Simulation summary

With DFT (r2SCAN), we obtain for the Mössbauer signal from 237Np nuclei in Ba$_{3}$Np$_{2}$O$_{4}$N$_{3}$ [P$\bar{1}$, #2] a mean isomer shift against NpAl2 of -42 mm/s.